Q: What does DFT-HSE06 give for oxygen interstitial near the heterointerface of an amorphous HfO2 film on amorphous InGa3Zn2O8 (0.1 Å into the amorphous HfO2 from interface 2, bonded to 1 Hf + 2 O at charge +2, bonded to 2 Hf + 1 In at charge -2) (remark: one site in one model; the glass itself may hold the carrier; this method missed its lab check; includes rebonding)?
A: The vertical level above valence band of amorphous InGa3Zn2O8 (charge +1 to 0) is 2.42 eV, the relaxation energy after the vertical transition (charge +1 to 0) is 1.75 eV and the mass-weighted displacement ΔQ between the charge states (+1/0) is 11.9 amu^½ Å.